First-principles data

According to HSE06 on r2SCAN geometries, an In atom (bonded to 5 O; 3.35 Å from the defect) at an O vacancy holding one H (charge -1; as H on metal; the missing O was bonded to 1 In, 1 Ga and 1 Zn; nearest metals Ga at 2.1 Å, Zn at 2.3 Å, Zn at 3.1 Å, In at 3.4 Å and Zn at 3.5 Å) in amorphous multicomponent oxide with In, Ga and Zn cations in a mole ratio of 1:3:6 (remark: such values missed their lab check, which had only other elements; a learned potential made the glass; it may ionize in a larger cell; metals trap two of the electrons, and in HSE06 such forms are almost never as stable as charge +1) has a quadrupole coupling C_Q of ¹¹⁵In of 276 MHz.
According to PBE0-D3(BJ)/SMD//B3LYP-D4, the aqueous cleavage of the Si-Si bond of Si(BH3⁻)(SiH3)(OH)-SiH3 (a cluster model of silicon with boron) by HF (3 more waters included explicitly, 1 mol dm⁻³ etchant, proceeds directly with no adduct) (remark: this method missed its lab check; the change with temperature is unreliable) has a log10 of the Eyring rate per bond in s⁻¹ (80 °C, 1 mol/L of etchant) of -3.9.
At the rev-vdW-DF2 level, one sulfur atom incorporated in MnP-type RhSi at the silicon lattice site 1.4 Å below the (011) surface terminated by silicon (off-site relaxation of S, indices for a cell with b < a < c) (remark: this method missed its lab check on pure metals; reference state: run without spin, though it may be magnetic) shows a segregation energy (from the like site 4.2 Å deep, negative if this site is favored) of -0.30 eV.
According to HSE06 ΔSCF on r2SCAN geometries, a Ga atom (with a share of the trapped electrons; neighbours O at 1.87, 1.88 and 1.90 Å; nearest metal Ga at 2.57 Å; 1.66 Å from the defect) at an O vacancy (charge 0; the missing O was bonded to 3 Ga; nearest metals Ga at 1.4 Å, Ga at 1.7 Å, Ga at 1.9 Å, Zn at 3.5 Å and Zn at 3.5 Å) in amorphous multicomponent oxide with In, Ga and Zn cations in a mole ratio of 1:3:2 (remark: not checked against measurements; a learned potential made the glass) has a core-level Ga 2p binding-energy shift (relative to its element's mean in the defect-free film) of -0.69 eV.
According to r2SCAN, the C-As pair (Cᵢ–As_C) in cubic diamond (carbon) (charge 0, Cs symmetry, local vibrational mode: the 4th highest of 4 found about its light atoms) (remark: the defect's name may not fit its relaxed structure; the defect has a further local mode, which wasn't calculated) has a share of the mode's kinetic energy (on a nearby C, the 4th highest in share of 4 such) of 0.02.
According to RPBE//rev-vdW-DF2, CH₃C adsorbed on CoSi₂(110) exposing both Co and Si atoms (remark: the same calculation in rev-vdW-DF2 missed its lab check) has a formation energy (against CH4(g) and H2(g)) of 2.20 eV.
According to r2SCAN, rhombohedral InGaZnO₄ (R3m) with Hf substituting for 25% of the Zn (3.1×10²¹ dopants per cm³) (charge-neutral periodic doped supercell, Ga and Zn in different crystal layers, at the pristine r2SCAN lattice parameters) (remark: not checked against measurements) has a mean linear lattice strain if the cell were freed of 1.563 %, a lattice strain along c if the cell were freed of 2.120 %, a lattice strain perpendicular to c if the cell were freed of 1.284 %, a linear lattice strain per dopant density of 5.10 Å³ and a computed change in the band gap from the dopants' lattice strain alone of -0.195 eV.
According to B3LYP-D4/C-PCM, the aqueous cleavage of the Si-F bond of Si(OH)F2-F by OH⁻ (3 further explicit waters, etchant at 1 mol/L, associative path) (remark: this method missed its lab check) has a Gibbs energy rise at 25 °C (between the two points that set ωB97M-V's barrier) of 51.5 kJ/mol.
At the DLPNO-CCSD(T)/CBS//B3LYP-D4 plus ωB97M-V/SMD solvation level, the Si–N scission reaction between F⁻ and a water-solvated silicon nitride cluster (Si(OH)₃-NHSiH₃) (1 further explicit water, etchant at 1 mol/L, associative path) (remark: this method missed its lab check; with so few waters the separated reactants lie too high, so the etchant seems too reactive) shows a Gibbs energy of the reactant complex relative to the separated reactants (25 °C) of -13.2 kJ/mol, a Gibbs energy of the first transition state relative to the separated reactants (Si-F forms, 25 °C) of 6.2 kJ/mol, a Gibbs energy of the first intermediate relative to the separated reactants (adduct, 25 °C) of -15.7 kJ/mol, a Gibbs energy of the second intermediate relative to the separated reactants (adduct, 25 °C) of 33.7 kJ/mol and a Gibbs energy of the product complex relative to the separated reactants (25 °C) of -30.7 kJ/mol.
According to ωB97M-V/C-PCM//B3LYP-D4 with no outer waters and a literature proton hydration energy, the dissociation of C₃H₇NO₂ into H⁺ and C₃H₆NO₂⁻ in aqueous solution (ligand, in any protonation state: L-alaninate) (remark: the same calculation in ωB97M-V/SMD missed its lab check) has a pKa at 25 °C of 9.8.
According to binary-encounter-Bethe (BEB) theory on Hartree-Fock orbitals with an ωB97M-V threshold, gaseous SnMe3(NHtBu) (name: (tert-butylamido)trimethyltin) (remark: not checked against measurements) has a total electron-impact ionization cross section at 8 eV of 0.0152 Å², a total electron-impact ionization cross section at 10 eV of 0.415 Å², a total electron-impact ionization cross section at 12 eV of 1.12 Å², a total electron-impact ionization cross section at 15 eV of 3.13 Å², a total electron-impact ionization cross section at 20 eV of 9.01 Å² and a total electron-impact ionization cross section at 30 eV of 17.5 Å².
According to ωB97M-V//ωB97X-D3(BJ), gaseous W(CO)4(NH3)⁻ (anion of: amminetetracarbonyltungsten) has a ground-state spin multiplicity of 2.
According to r2SCAN+rVV10, the etch reaction LaF3(s) + CH3SH(g) → LaF2(SCH3)(g) + HF(g) of bulk crystalline LaF₃ (space group P-3c1) has an overall reaction energy per atom removed of 5.52 eV.
According to HISS, H_i at the SiO₂/GaN interface for both polarities of GaN (4.8 Å inside GaN from interface 2, where its N face (0001̄) meets SiO₂, charge +1 geometry bonded to 1 N, charge -1 geometry bonded to 3 Ga) (remark: one site in one model; shallow levels aren't counted) has a stable charge with the Fermi level at the VBM of GaN of 1 e and a stable charge with the Fermi level at the CBM of GaN of -1 e.
According to PBE0-D3(BJ)/SMD//B3LYP-D4, hydrolysis of the Ge–Si bond in the SiGe cluster model GeF₃-SiH₃ by H2O in aqueous solution (pure water, 3 explicit water molecules added, via the associative pathway) (remark: this method missed its lab check; the change with temperature is unreliable; ωB97M-V's barriers for Ge and SiGe are far above those from measured etch rates) has a log10 of the Eyring rate per bond in s⁻¹ (80 °C, in pure water) of -15.2 and a log10 of the Eyring rate per bond in s⁻¹ (160 °C, in pure water) of -11.5.
According to r2SCAN, InGaZnO₄ (space group R3m) with 6.25% Ge substitution on the In sublattice (7.7×10²⁰ cm⁻³) (charge-neutral periodic doped supercell, Ga and Zn in different crystal layers, at the pristine r2SCAN lattice parameters) (remark: not checked against measurements) has a mean linear lattice strain if the cell were freed of -0.122 %, a lattice strain along c if the cell were freed of 0.139 %, a lattice strain perpendicular to c if the cell were freed of -0.253 %, a linear lattice strain per dopant density of -1.59 Å³ and a computed change in the band gap from the dopants' lattice strain alone of 0.008 eV.
According to harmonic transition-state theory on rev-vdW-DF2, the reaction Ru(CH3C(CH)C(CH2)CH3)* → Ru* + CH3C(CH)C(CH2)CH3* on Ru/Si-terminated CsCl-type RuSi(110) (remark: this method missed its lab check on barriers; a much lower path may exist; an earlier saddle may be higher; only an estimate, as no saddle converged) has a log10 of the forward rate constant in s⁻¹ (200 °C) of -6.6, a log10 of the forward rate constant in s⁻¹ (300 °C) of -3.3, a log10 of the forward rate constant in s⁻¹ (400 °C) of -1.0 and a log10 of the backward rate constant in s⁻¹ (300 °C, per site at unit coverages) of 6.1.
According to r2SCAN-D4/SMD//B3LYP-D4 with no outer waters, the aqueous conversion of C2H5O7P2³⁻ (singlet, closed by a hydrogen bond from an acidic OH to another of its oxygens, protonated at alcohol O and phosphoryl O) to C2H5O7P2³⁻ (singlet, protonated at alcohol O and phosphoryl O) (ligand, in any protonation state: 1-hydroxyethane-1,1-diphosphonate) (remark: not checked against measurements) has a standard Gibbs energy change at 25 °C of 22.4 kJ/mol.
At the r2SCAN with HSE06 band edges level, Y-site Sn (SnY) in cubic yttrium(III) oxide (8a site, CN = 6 (O), d_avg = 2.28 Å) (remark: the host's gap may be too narrow; this method missed its lab check) shows a transition level above valence band (+1/-1) of 4.01 eV and a transition level below conduction band (+1/-1) of 1.64 eV.
According to optB88-vdW//rev-vdW-DF2, the splitting of the cyclic adsorbate CH(O)CHCHCHCHCH into adsorbed C₆H₆ and one oxygen adatom on the (110) face of molybdenum (remark: not checked against measurements) has a reaction energy (each species adsorbed separately) of -1.91 eV.
At the r2SCAN+rVV10 level, an unsupported (100) nanosheet comprising 2 cationic layers of antipolar Pbca-ZrO₂ (indices based on a 10.1 × 5.3 × 5.1 Å unit cell, bare surfaces) (remark: not checked against measurements) shows a spacing between cation layers 1 and 2 (counted from the surface, mean of both faces) of 2.167 Å.
At the LAK on r2SCAN geometries level, a Zn atom (bonded to 4 O; 1.98 Å from the defect) at an O vacancy (charge +2; the missing O was bonded to 1 Ga and 2 Zn; nearest metals Zn at 2.0 Å, Ga at 2.0 Å, Zn at 2.5 Å, Zn at 3.2 Å and Ga at 3.2 Å) in a-Ga-Zn-O (cation ratio Ga:Zn = 1:5) (remark: such values missed their lab check; a learned potential made the glass) shows a quadrupole coupling C_Q of ⁶⁷Zn of 22.3 MHz.
According to RPBE on r2SCAN+rVV10 geometries, single Nb atom on freestanding 1H-WS₂ monolayer with an S divacancy formed by removing the top and bottom S atoms of one column (remark: not checked against measurements) has a barrier to pass through the sheet from where it lands of 4.46 eV.
According to r2SCAN+rVV10, Si(100)-(2×1), with one OH and one H on each dimer, and every OH on the same side of the row (1.18 nm² cell) has a highest occupied level of the slab's upper half (relative to vacuum) of -4.90 eV and a lowest unoccupied level of the slab's upper half (relative to vacuum) of -3.56 eV.
According to r2SCAN+rVV10, a surface Al atom (bonded to 6 Al, and to Cl of the adsorbate; 0.4 Å above the adsorbate-free surface's top heavy atom) beside adsorbed atomic Cl on pristine Al(111) (surface concentration Γ = 0.91 nm⁻²) has a bond length Al-Al of 2.86 Å and a bond length Al-Cl (to the adsorbate) of 2.19 Å.
According to rev-vdW-DF2, an ordered monolayer of the amine C4H11N (R-NH2 → RNH2*, R = butyl) on pristine Cu(100) (grafting density 3.94 molecules/nm², 1 per simulation cell) (remark: this kind of calculation missed its lab check; such tilts were far too large) has a tilt of the tails from the surface normal of 56 degrees.
According to r2SCAN, an O atom (bonded to 2 In, 1 Ga and 1 Zn; 3.36 Å from the defect) at interstitial H (charge -1; as H on metal; nearest metals In at 1.8 Å, In at 2.3 Å, Zn at 2.4 Å, Zn at 3.0 Å and Zn at 3.1 Å) in amorphous multicomponent oxide with In, Ga and Zn cations in a mole ratio of 2:1:1 (remark: such values missed their lab check; a learned potential made the glass; usually not the lowest form at this charge; the sign means little, as η is near 1) has a quadrupole coupling C_Q of ¹⁷O of -1.37 MHz and a field-gradient asymmetry η of 1.
According to r2SCAN ΔSCF, a hydroxyl's O at interstitial H (charge -1; with two electrons trapped on metals) in amorphous In-Zn oxide (In:Zn = 1:3) (remark: a learned potential made the glass; most sites may ionize in a larger cell; some sites include a lasting rearrangement of the glass; most sites are probably less stable than at charge +1) has a scatter (1σ) of the core-level O 1s binding-energy shift (over 16 sites) of 0.48 eV.
According to LAK + Landauer transport, Al at the Σ11 (113)[1-10] symmetric tilt grain boundary in fcc Ir (substituting for Ir, 8.16 solute atoms per nm²) (remark: the same calculation in r2SCAN missed its lab check on pure metals' clean boundaries; may not be converged) has a specific resistance added to the clean boundary's of 0.602 fΩ m², a specific resistance of 0.901 fΩ m², a mean electron reflection probability of 64.4 % and a Landauer conductance per area of 0.7145 ×10¹⁵ S/m².
At the binary-encounter-Bethe (BEB) theory on Hartree-Fock orbitals with an ωB97M-V threshold level, gaseous ZnHEt (name: ethylhydridozinc) (remark: not checked against measurements) shows a total electron-impact ionization cross section at 10 eV of 0.0942 Å², a total electron-impact ionization cross section at 12 eV of 0.432 Å², a total electron-impact ionization cross section at 15 eV of 1.41 Å², a total electron-impact ionization cross section at 20 eV of 3.41 Å², a total electron-impact ionization cross section at 30 eV of 6.21 Å² and a total electron-impact ionization cross section at 50 eV of 8.50 Å².
At the r2SCAN+rVV10 level, NiO(100), initially unterminated, after 2.9 O/nm² were exchanged for 2 Cl each (periodic surface cell, 1.38 nm² in area) (remark: a rebuilt layer, which a real surface needn't reach) shows a mean Bader charge (added Cl bonded to 2 Ni) of -0.58 e and a mean Cl-Ni bond length (added Cl bonded to 2 Ni) of 2.308 Å.
According to r2SCAN+rVV10, SiCl₄ on p(2×1)-O/W(110), 0.5 ML O in threefold hollows (not dissociated, surface concentration 0.88E14 cm-2) (remark: at best metastable, as a reacted form is lower in r2SCAN+rVV10) has a deformation energy of the surface of 0.00 eV, a deformation energy of the adsorbate of 0.00 eV, an interaction energy of the deformed adsorbate and surface of -0.52 eV, a nonlocal dispersion term of the adsorption energy of -0.41 eV, a zero-point energy change on adsorption of 0.01 eV and a highest harmonic wavenumber of the adsorbate of 618 cm-1.